DFT results

| Compound | Method | Remark | Maximum binding energy over all sites, relative to the free atom (positive = bound) [eV] | Energy at the top of the pass-through barrier, relative to the atom far from the sheet [eV] |
|---|---|---|---|---|
| one Cr adatom on freestanding monolayer h-BN with a single V_B, in-plane lattice expanded by 2% biaxially | RPBE on r2SCAN+rVV10 geometries | the same calculation in r2SCAN+rVV10 missed its lab check | 8.62 | -7.37 |